DFT results

Formula & Space group & System & Theory & Remark & Result \\
\hline
In$_3$Al$_3$AsSb$_5$ & No. 25 & under biaxial strain of +2% in the (001) plane & HSE06@PBE & - & computed minimum vertical band gap 0.876 eV \\
GeSb$_2$Se$_2$Te$_2$ & - & nanosheet, -0.75% in-plane biaxial strain & PBEsol & doubtful & valence band maximum below the vacuum level 5.63 eV \\
Ta$_2$AuLi intermetallic & No. 47 & - & MACE-MPA-0 (machine-learned potential) & without LO-TO splitting & top zone-centre optical mode 413 cm⁻¹ \\
TaMo$_5$ intermetallic & No. 10 & - & EAM (force field) & - & bulk modulus B 255 GPa \\